ordered Al0.5InGa0.5O3 [R3, #146] was studied in PBE (remark: doubtful), where its hole effective mass m_h* harmonically averaged over directions equals 1.942 m₀.
Within optB88-vdW, a two-dimensional crystal of ZrAsBr [P3m1, #156] (1 layer) (remark: doubtful) is found to have a hole effective mass m_h* harmonically averaged over directions of 0.776 m₀.
SnSi2Ge3C6 [Cm, #8] was studied in r2SCAN, where its hole effective mass m_h* harmonically averaged over directions equals 0.419 m₀ and its SnSi5C6–SnGe5C6 mixing energy (Cm endmembers as reference) equals 8.394 meV atom⁻¹.
Within GLLB-SC, a two-dimensional crystal of β-GaS (3 layers) is found to have a hole effective mass m_h* harmonically averaged over directions of 4.635 m₀.
Within r2SCAN+D3(BJ)-ATM, a two-dimensional crystal of ordered In0.5Ga0.5Te [P63mc, #186] (2 layers) is found to have a hole effective mass m_h* harmonically averaged over directions of 1.395 m₀.
Within r2SCAN+D3(BJ), HfZr2SnS8 [Cm, #8] is found to have a hole effective mass m_h* harmonically averaged over directions of 0.869 m₀.
Within r2SCAN, Ba2ZrPbO6 [P4/mmm, #123] (remark: doubtful) is found to have a hole effective mass m_h* harmonically averaged over directions of 0.674 m₀.
Within rev-vdW-DF2, a two-dimensional crystal of MgPbO2 [P4mm, #99] (1 layer) is found to have a hole effective mass m_h* harmonically averaged over directions of 0.821 m₀.
ordered In0.8Al0.2P0.8As0.2 [Cm, #8] was studied in PBEsol, where its hole effective mass m_h* harmonically averaged over directions equals 0.147 m₀.
Within PBE+D3, ZnSiN2 [R3m, #160] is found to have a hole effective mass m_h* harmonically averaged over directions of 0.535 m₀.
Within PBE, ordered Cd0.25Mg0.75O [Amm2, #38] is found to have a hole effective mass m_h* harmonically averaged over directions of 1.294 m₀.
Ti2SiGeN4O2 [P1] was studied in PBE (remark: doubtful), where its hole effective mass m_h* harmonically averaged over directions equals 1.783 m₀.
A two-dimensional crystal of WSSe [R3m, #160] (1 layer) was studied in LDA, where its hole effective mass m_h* harmonically averaged over directions equals 0.473 m₀.
K4I3Cl [Pm-3m] was studied in PBEsol, where its hole effective mass m_h* harmonically averaged over directions equals 1.035 m₀, its G_H equals 6.66 GPa, its Hill Young's modulus E_H equals 17.06 GPa, its largest normal-mode wavenumber at the simulation cell's Brillouin-zone center equals 126.0 cm⁻¹, its VRH Poisson's ratio equals 0.281 and its polycrystalline longitudinal sound velocity equals 2.733 km/s.
ordered Mg0.5Cd0.5In2O4 [F-43m, #216] was studied in PBEsol (remark: doubtful), where its hole effective mass m_h* harmonically averaged over directions equals 6.834 m₀.
ordered In0.75Al0.25P [Cm, #8] was studied in r2SCAN, where its hole effective mass m_h* harmonically averaged over directions equals 0.230 m₀.
YScIn2AlN5 [Imm2] was studied in LDA (remark: doubtful), where its hole effective mass m_h* harmonically averaged over directions equals 0.496 m₀.
Within r2SCAN, Rb2KAsClF5 [I4mm] is found to have a hole effective mass m_h* harmonically averaged over directions of 2.992 m₀.
Within LDA, ordered Sn0.5Si0.375Ge0.125O2 [Imm2, #44] is found to have a hole effective mass m_h* harmonically averaged over directions of 1.613 m₀.
ordered Sn0.5Ge0.5S2 [P2/m, #10] was studied in LDA (remark: doubtful), where its hole effective mass m_h* harmonically averaged over directions equals 0.753 m₀.
Al7P3Sb2As2 [P1] was studied in PBE, where its hole effective mass m_h* harmonically averaged over directions equals 0.315 m₀ and its Al7P3As4–Al7P3Sb4 mixing energy (C2 endmembers as reference) equals 9.505 meV atom⁻¹.
Within RPBE, Hg4ZnCdTe6 [C2, #5] (remark: doubtful) is found to have a hole effective mass m_h* harmonically averaged over directions of 0.515 m₀.
RbAuI3 [C2/m, #12] was studied in r2SCAN, where its hole effective mass m_h* harmonically averaged over directions equals 0.453 m₀.
Within revPBE, Ge4BiSb3Te10 [Pm, #6] (remark: doubtful: the gap is so narrow that the bands may be inverted) is found to have a hole effective mass m_h* harmonically averaged over directions of 0.240 m₀.
Within rev-vdW-DF2, a two-dimensional crystal of ordered W0.5Mo0.5Te2 [Pmma, #51] (1 layer) is found to have a hole effective mass m_h* harmonically averaged over directions of 0.552 m₀.
Sr4HfZrTi2O12 [Pmm2] was studied in r2SCAN (remark: doubtful), where its hole effective mass m_h* harmonically averaged over directions equals 1.346 m₀.
Within r2SCAN+D3(BJ)-ATM, ordered YGaAl0.5In0.5N3 [P1, #1] is found to have a hole effective mass m_h* harmonically averaged over directions of 1.440 m₀.
ordered Ba2Zr0.5Ti0.5SnO6 [I4/mmm, #139] was studied in PBE (remark: doubtful), where its hole effective mass m_h* harmonically averaged over directions equals 1.421 m₀.
A two-dimensional crystal of 2H-MoTe2 [P63/mmc, #194] (2 layers) was studied in rev-vdW-DF2 (remark: doubtful), where its hole effective mass m_h* harmonically averaged over directions equals 8.486 m₀.
Within LDA, NaLiTaNbO6 [R3] is found to have a hole effective mass m_h* harmonically averaged over directions of 2.880 m₀.
CdAl2S4 [C2, #5] was studied in WC (remark: doubtful), where its hole effective mass m_h* harmonically averaged over directions equals 1.794 m₀.
ordered K0.5Li0.5Ta0.5Nb0.5O3 [R3, #146] was studied in PBEsol (remark: doubtful), where its hole effective mass m_h* harmonically averaged over directions equals 2.199 m₀.